r2SCAN gives neutral H_i in Sr2PtPd3 (R-3m) (24-atom cell, μi = μi(pure element)) a formation energy E_f of 0.05 eV.
r2SCAN+D3(BJ)-ATM gives neutral Se_Te (site 1 of 2) in Pt3SSe3Te2 (Cm) (27-atom cell, μi = μi(pure element)) (remark: doubtful: it includes the strain energy of another functional's geometry) a formation energy E_f of -0.02 eV.
mBEEF gives neutral Ti_Nb (4-fold site) in ZnTiNb2O8 (P2) (24-atom cell, μi = μi(pure element)) (remark: doubtful: it includes the strain energy of another functional's geometry) a formation energy E_f of 1.54 eV.
vdW-DF2 predicts that neutral V_N (next to 2 Al and 2 In) in In2Al3N5 (C2) (30-atom cell, μi = μi(pure element)) (remark: doubtful: it includes the strain energy of another functional's geometry) has a formation energy E_f of 3.17 eV.
rev-vdW-DF2 predicts that a neutral Ag-on-Pt antisite in MgPtPdAg (Pmmm) (32-atom cell, from the pure elements) (remark: doubtful: it includes the strain energy of another functional's geometry) has a formation energy E_f of 0.31 eV.
PBEsol gives neutral V_Ga in SrGa2S2Se2 (Cccm) (42-atom cell, μi = μi(pure element)) a formation energy E_f of 4.29 eV.
r2SCAN gives neutral V_Sb (site 7 of 7) in In3Ga4Sb7 (P1) (28-atom cell, μi = μi(pure element)) (remark: doubtful: it includes the strain energy of another functional's geometry) a formation energy E_f of 2.77 eV.
HSE06 gives neutral Sc_i in Mg2Sc6N (Fm-3m) (36-atom cell, μi = μi(pure element)) (remark: doubtful: it includes the strain energy of another functional's geometry) a formation energy E_f of 3.50 eV.
PET-OMat-S (machine-learned potential) gives a neutral Pb-on-S antisite in Ta3PbS6 (P63/mcm) (40-atom cell, from the pure elements) a formation energy E_f of 3.26 eV.
PBEsol gives neutral O_i in CrAs2 (Pnn2) (As-rich environment, 36 atoms per supercell) a formation energy E_f of -0.69 eV.
r2SCAN+rVV10 predicts that neutral Ti_Si in TiNi2Si2 (I4/mmm) (25-atom cell, μi = μi(pure element)) (remark: doubtful: it includes the strain energy of another functional's geometry) has a formation energy E_f of 2.33 eV.
PBEsol predicts that neutral Cu_P (5-fold site) in CuP2 (P2_1/c) (Cu-rich environment, 24 atoms per supercell) has a formation energy E_f of 1.86 eV.
vdW-DF3-opt2 gives neutral V_Ag (site 3 of 3) in Ag2SnSe3 (Fdd2) (24-atom cell, μi = μi(pure element)) (remark: doubtful: it includes the strain energy of another functional's geometry) a formation energy E_f of 0.34 eV.
HSE06 gives neutral Ir_Ge (site 3 of 3) in Ir5Ge7 (I4mm) (Ge-rich environment, 36 atoms per supercell) (remark: doubtful: it includes the strain energy of another functional's geometry) a formation energy E_f of 2.45 eV.
vdW-DF2 gives neutral V_W (site 3 of 3) in W2Se3Te (P-6m2) (36-atom cell, μi = μi(pure element)) (remark: doubtful: it includes the strain energy of another functional's geometry) a formation energy E_f of 3.26 eV.
PET-OMat-S (machine-learned potential) predicts that a neutral Se vacancy (site 4 of 5) in Ti2Sn2SSe7 (P1) (36-atom cell, from the pure elements) (remark: doubtful: it includes the strain energy of another functional's geometry) has a formation energy E_f of 0.48 eV.
PET-OMat-S (machine-learned potential) gives neutral Ge_Ni (11-fold site) in HfNi3Ge2 (P6_3/mmc) (36-atom cell, μi = μi(pure element)) a formation energy E_f of 1.73 eV.
r2SCAN predicts that neutral Co_i in CoCu3In6 (P3m1) (30-atom cell, μi = μi(pure element)) has a formation energy E_f of 0.98 eV.
HSE06 gives neutral V_O in BaOsBiO6 (P312) (27-atom cell, μi = μi(pure element)) (remark: doubtful: it includes the strain energy of another functional's geometry) a formation energy E_f of 0.09 eV.
r2SCAN predicts that a neutral La vacancy (next to 3 P and 3 S) in La8P4S3 (C2/m) (30-atom cell, from the pure elements) has a formation energy E_f of 4.25 eV.
r2SCAN gives neutral Cr_i in CuInCrS4 (Imma) (28-atom cell, μi = μi(pure element)) a formation energy E_f of -2.37 eV.
r2SCAN+SOC gives neutral Nb_Cu in NbRh2Cu (P4/mmm) (32-atom cell, μi = μi(pure element)) a formation energy E_f of 0.74 eV.
PET-MAD-S 1.6 (machine-learned potential) predicts that neutral Ti_Zn in Ti4Zn (I4/mmm) (Ti-rich environment, 25 atoms per supercell) (remark: doubtful: it relaxed to a cell whose proportions differ from the given one's by over 8%) has a formation energy E_f of 0.74 eV.
LDA gives a neutral Cs vacancy in CsGeBrI2 (P1) (30-atom cell, from the pure elements) (remark: doubtful: it includes the strain energy of another functional's geometry) a formation energy E_f of 3.78 eV.
r2SCAN-L predicts that a neutral Hf vacancy (site 2 of 3) in Hf3NbCN2 (Imm2) (35-atom cell, from the pure elements) (remark: doubtful: it includes the strain energy of another functional's geometry) has a formation energy E_f of 2.68 eV.
PBEsol predicts that neutral Ga_Sc in MgScCu2Ga2 (P-3m1) (36-atom cell, μi = μi(pure element)) has a formation energy E_f of 2.05 eV.
HSE06 predicts that a neutral Sn-on-In antisite (site 2 of 7) in Ag3In7Sn2 (P3m1) (36-atom cell, from the pure elements) (remark: doubtful: it includes the strain energy of another functional's geometry) has a formation energy E_f of 0.20 eV.
HSE06 predicts that neutral V_Te (site 3 of 4) in MgHg4SeTe4 (Imm2) (30-atom cell, μi = μi(pure element)) (remark: doubtful: it includes the strain energy of another functional's geometry) has a formation energy E_f of 2.00 eV.
SevenNet-0 (machine-learned potential) gives a neutral Cu vacancy (next to 4 Ag and 8 Cu) in IrAgCu6 (P4/mmm) (32-atom cell, from the pure elements) a formation energy E_f of 0.43 eV.
LDA predicts that neutral V_Ru (site 1 of 2) in NbWRu2O8 (Pmmm) (36-atom cell, μi = μi(pure element)) (remark: doubtful: it includes the strain energy of another functional's geometry) has a formation energy E_f of 0.49 eV.
OFR2 predicts that a neutral N vacancy in TaVN (P3m1) (27-atom cell, from the pure elements) (remark: doubtful: it includes the strain energy of another functional's geometry) has a formation energy E_f of 3.15 eV.
HSE06 gives a neutral Pd vacancy in LaPdNiSb2 (P4/nmm) (30-atom cell, from the pure elements) (remark: doubtful: it includes the strain energy of another functional's geometry) a formation energy E_f of 1.56 eV.